Computed values

When GaCaAsO in P6$_{3}$mc, no. 186 ([0001]–[1$\bar{1}$00] shear strain: +2.25%) is calculated with HSE06 (remark: doubtful), the electron effective mass is 0.28 electron masses.

We ran PBEsol on chalcopyrite magnesium germanium arsenide (under biaxial strain of +1.2% in the (100) plane) and found that its electron effective mass is 0.06 electron masses.

When Bi$_{2}$Ba$_{2}$O$_{7}$ in C2/m, no. 12 is calculated with rMS-RPBEl, the electron effective mass is 0.66 electron masses.

When PdSrP$_{6}$ in C2/m, no. 12 is calculated with r2SCAN (remark: doubtful: the gap is so narrow that the bands may be inverted), the electron effective mass is 0.20 electron masses.

We ran LDA on C$_{12}$H$_{12}$S$_{4}$ in P2$_{1}$/c, no. 14 (at 8 GPa) (remark: doubtful: the cell isn't fully relaxed) and found that its electron effective mass is 2.95 electron masses.

We ran PBEsol+D3 on C8H8I4 in P21/c and found that its electron effective mass is 2.17 electron masses.

When SnZrS$_{2}$Se$_{2}$ in P3m1, no. 156 (under biaxial strain of +1.2% in the (0001) plane) is calculated with GLLB-SC, the electron effective mass is 0.47 electron masses.

We ran r2SCAN+D3(BJ) on C$_{4}$H$_{11}$NO$_{2}$Se in Pmn2$_{1}$, no. 31 and found that its electron effective mass is 1.00 electron masses.

When BaSiTe$_{3}$ in C2/m, no. 12 is calculated with PBEsol, the electron effective mass is 0.80 electron masses.

We ran PBEsol on Sc5AgS8 in F-43m and found that its electron effective mass is 0.60 electron masses.

When matlockite-type BaFI in P4/nmm, no. 129 is calculated with WC, the electron effective mass is 0.46 electron masses.

Experimentally, ZnS (phase not stated) at ambient pressure has an electron mass of 0.28 m_e (300 K). We ran r2SCAN on zinc sulfide in P6$_{3}$mc, no. 186 (at 2.5 GPa) and found that its electron effective mass is 0.20 electron masses.

When C$_{3}$H$_{12}$AlN in R3m, no. 160 (under biaxial strain of +1.2% in the (11$\bar{2}$0) plane) is calculated with rVV10, the electron effective mass is 1.67 electron masses.

When pyrite-type SiN$_{2}$ (+2.4% biaxial (001) strain at constant perpendicular cell length) is calculated with optB86b-vdW, the electron effective mass is 0.63 electron masses.

We ran EV93 on Cs$_{2}$SiS$_{3}$ in C2/m, no. 12 (uniaxial strain ∥ [100]: +3%) and found that its electron effective mass is 1.46 electron masses.

When Ag$_{3}$Na$_{3}$As$_{2}$ in R$\bar{3}$m, no. 166 is calculated with AM05, the electron effective mass is 0.14 electron masses.

When HfZrPb$_{2}$O$_{6}$ in P4mm, no. 99 is calculated with r2SCAN, the electron effective mass is 0.33 electron masses.

We ran r2SCAN on LaSrAsSe in C2, no. 5 and found that its electron effective mass is 0.35 electron masses.

We ran r2SCAN+D3(BJ) on C$_{4}$H$_{5}$N$_{3}$O$_{2}$ in P1, no. 1 (uniaxial strain ∥ [100]: +3%) (remark: doubtful) and found that its electron effective mass is 2.58 electron masses.

We ran rVV10 on C$_{2}$H$_{6}$Cd in P2$_{1}$/c, no. 14 ([010]–[100] shear strain: +6.75%) and found that its electron effective mass is 0.91 electron masses.

We ran HISS on Zn$_{5}$Mg$_{2}$S$_{7}$ in R3m, no. 160 and found that its electron effective mass is 0.23 electron masses.

We ran LDA on PAt$_{3}$ in R$\bar{3}$, no. 148 and found that its electron effective mass is 0.24 electron masses.

When Ge$_{2}$H$_{6}$O$_{2}$S in Cmcm, no. 63 is calculated with HSE03, the electron effective mass is 0.78 electron masses.

When CuK$_{5}$As$_{2}$ in R$\bar{3}$m, no. 166 is calculated with r2SCAN, the electron effective mass is 0.24 electron masses.